First-principles data

DFT-r2SCAN run on BaHSbZn (P3m1, No. 156) finished: hole mass (in the ab plane) = 0.29 m_e, hole mass (along c) = 1.7 m_e
r²SCAN+rVV10 run on RbNpI4 (rubidium neptunium iodide) (P-1, No. 2) finished: hole mass (at 13° from [110]) = 2.3 m_e, hole mass (at 19° from [1−10]) = 4.2 m_e
r²SCAN+rVV10 run on C8H5F3O2 (P21/c, No. 14) finished: hole mass (along a) = 0.93 m_e
DFT-r2SCAN run on LiZnVO4 (Imma) finished: hole mass (along c) = 1.3 m_e, hole mass (along b) = 1.4 m_e, hole mass (along a) = 2.5 m_e